Computed values

When ZnAs2 (I41/amd) is calculated with r²SCAN+rVV10, the net spin moment is 0.00 Bohr magnetons per atom.
When Sc6Rh4Sn (P-6m2) is calculated with r²SCAN, the bandwidth of hyperbolic dispersion is 0.00 eV, the chroma C* is 1, the lightness L* is 73, the red–green coordinate a* is 1, the b* is -1 and the lowest principal plasma energy is 2.35 eV.